Simulation summary

When CH₃CH₂OH adsorbed on the Mo(110) surface precovered with 5.3 × 10^14 I atoms/cm² (1.12 nm² cell) is calculated with rev-vdW-DF2 (remark: the layer rearranges into a higher form than its reference, and a lower one may exist), the shortest interfacial O–Mo bond, adsorbate O to surface Mo is 2.23 angstrom, the intra-adsorbate C–H bond length is 1.10 angstrom, the r(C–C) within the adsorbate is 1.51 angstrom, the intra-adsorbate C–O bond length is 1.45 angstrom and the intra-adsorbate O–H bond length is 0.98 angstrom.